First-principles data

Task: estimate the TASK on r2SCAN geometries result for Mn-doped ZnO (P63mc, 6.25% of Zn sites substituted, 2.6×10²¹ cm⁻³) (neutral dopants in a periodic supercell, undoped r2SCAN lattice parameters, without SOC) (remark: not checked against measurements).
Answer: E_C(doped) − E_C(undoped) with the host cores aligned 0.071 eV, unfolded spectral weight of the conduction band minimum 98 %, percentage contribution of manganese to the conduction band minimum (CBM) 2.1 % and minority-spin CBM minus majority-spin CBM 0.150 eV

Q: What does TASK on r2SCAN geometries give for antimony-doped 4H-SiC (P6_3mc) with [Sb_C] = 3.8×10²⁰ cm⁻³ (0.781% of that sublattice) (neutral dopant in a periodic supercell, hexagonal site with 4 Si neighbors, undoped r2SCAN lattice parameters, 3m site symmetry, without SOC) (remark: not checked against measurements; another form is close in energy, and other methods may prefer it)?
A: The E_C(doped) − E_C(undoped) with the host cores aligned is -0.076 eV, the unfolded spectral weight of the conduction band minimum is 89 % and the percentage contribution of antimony to the conduction band minimum (CBM) is 2.0 %.

Task: estimate the LAK on r2SCAN+rVV10 geometries result for 2H-WSe2 (P63/mmc) with C on 2.08% of the Se sites (6.7×10²⁰ cm⁻³) (bulk layered crystal, periodic array of neutral dopants, at the undoped r2SCAN+rVV10 lattice, no spin-orbit coupling) (remark: not checked against measurements).
Answer: E_C(doped) − E_C(undoped) with the host cores aligned 0.079 eV, unfolded spectral weight of the conduction band minimum 89 % and percentage contribution of carbon to the conduction band minimum (CBM) 0.3 %

Q: What does HSE06 on r2SCAN geometries give for Si (Fd-3m) doped with 1.56 at.% substitutional Mn (7.7×10²⁰ cm⁻³) (neutral dopant in a -43m configuration, repeated periodically, cell clamped at the dopant-free r2SCAN lattice, SO coupling ignored) (remark: not checked against measurements)?
A: The E_C(doped) − E_C(undoped) with the host cores aligned is 0.059 eV, the unfolded spectral weight of the conduction band minimum is 94 %, the percentage contribution of manganese to the conduction band minimum (CBM) is 5.0 % and the minority-spin CBM minus majority-spin CBM is -0.072 eV.

Q: What does HSE06 on r2SCAN geometries give for ZnO (P63mc) with P on 6.25% of the Zn sites (2.6×10²¹ cm⁻³) (periodic array of neutral dopants, at the undoped r2SCAN lattice, site symmetry m, no spin-orbit coupling) (remark: not checked against measurements)?
A: The E_C(doped) − E_C(undoped) with the host cores aligned is 0.283 eV, the unfolded spectral weight of the conduction band minimum is 73 % and the percentage contribution of phosphorus to the conduction band minimum (CBM) is 9.6 %.

Q: What does LAK on r2SCAN geometries give for Cu-doped ZnSe (F-43m, 6.9×10²⁰ cm⁻³, 3.12% of Zn sites substituted) (neutral dopants in a periodic supercell, undoped r2SCAN lattice parameters, without SOC) (remark: not checked against measurements; its carriers are neither clearly free nor bound)?
A: The E_C(doped) − E_C(undoped) with the host cores aligned is 0.037 eV, the unfolded spectral weight of the conduction band minimum is 100 %, the percentage contribution of copper to the conduction band minimum (CBM) is 0.9 % and the minority-spin CBM minus majority-spin CBM is 0.007 eV.

Task: estimate the HSE06 on r2SCAN geometries result for InP (F-43m) with Sn on 6.25% of the P sites (1.2×10²¹ cm⁻³) (periodic array of neutral dopants, at the undoped r2SCAN+rVV10 lattice, no spin-orbit coupling) (remark: not checked against measurements; its carriers are neither clearly free nor bound).
Answer: E_C(doped) − E_C(undoped) with the host cores aligned 0.143 eV, unfolded spectral weight of the conduction band minimum 90 % and percentage contribution of tin to the conduction band minimum (CBM) 1.7 %

Task: estimate the LAK on r2SCAN geometries result for heavily cadmium-doped 3C-SiC (F-43m, doping concentration 3.0×10²¹ cm⁻³, 6.25% Si-site substitution) (neutral dopants in a periodic supercell, undoped r2SCAN lattice parameters, without SOC) (remark: not checked against measurements; its carriers are neither clearly free nor bound).
Answer: E_C(doped) − E_C(undoped) with the host cores aligned 0.319 eV, unfolded spectral weight of the conduction band minimum 88 %, percentage contribution of cadmium to the conduction band minimum (CBM) 7.2 % and minority-spin CBM minus majority-spin CBM 0.022 eV

Q: What does r²SCAN give for 4H-SiC (P63mc) with Zn on 2.78% of the Si sites (1.3×10²¹ cm⁻³) (periodic array of neutral dopants, site beside 4 C (hexagonal), at the undoped r2SCAN lattice, site symmetry 3m, no spin-orbit coupling) (remark: not checked against measurements; another form is close in energy, and other methods may prefer it)?
A: The E_C(doped) − E_C(undoped) with the host cores aligned is 0.130 eV, the unfolded spectral weight of the conduction band minimum is 97 %, the percentage contribution of zinc to the conduction band minimum (CBM) is 0.9 % and the minority-spin CBM minus majority-spin CBM is 0.025 eV.

Task: estimate the HSE06 on r2SCAN geometries result for Mn-doped SiGe (F-43m, 7.3×10²⁰ cm⁻³, 3.12% of Si sites substituted) (ordered alloy supercell, periodic charge-neutral doping, pristine r2SCAN lattice constants, SOC not included) (remark: not checked against measurements).
Answer: E_C(doped) − E_C(undoped) with the host cores aligned 0.054 eV, unfolded spectral weight of the conduction band minimum 93 %, percentage contribution of manganese to the conduction band minimum (CBM) 3.2 % and minority-spin CBM minus majority-spin CBM -0.052 eV

Task: estimate the LAK on r2SCAN+rVV10 geometries result for 2H-WS2 (P63/mmc) with Os on 4.17% of the W sites (7.7×10²⁰ cm⁻³) (bulk layered crystal, periodic array of neutral dopants, at the undoped r2SCAN+rVV10 lattice, site symmetry mm2, no spin-orbit coupling) (remark: not checked against measurements).
Answer: E_C(doped) − E_C(undoped) with the host cores aligned -0.074 eV, unfolded spectral weight of the conduction band minimum 82 % and percentage contribution of osmium to the conduction band minimum (CBM) 5.4 %